First-principles data

crystal & symmetry & case & theory & result \\
\hline
tetragonal LaNiSi & I4$_1$md, No. 109 & after r2SCAN structural relaxation & DFT (r2SCAN) & areal ballistic conductance for transport normal to the (001) plane 0.245 ×10¹⁵ S/m²; areal ballistic conductance for transport normal to the (100) plane 0.387 ×10¹⁵ S/m²; areal ballistic conductance for transport normal to the (110) plane 0.416 ×10¹⁵ S/m²; areal ballistic conductance for transport normal to the (101) plane 0.382 ×10¹⁵ S/m²; areal ballistic conductance for transport normal to the (111) plane 0.410 ×10¹⁵ S/m² \\
orthorhombic LaRhGe$_2$ & Cmcm, No. 63 & relaxed using the r2SCAN functional, c the shortest axis and b the longest & DFT-PBEsol & areal ballistic conductance for transport normal to the (111) plane 0.598 ×10¹⁵ S/m² \\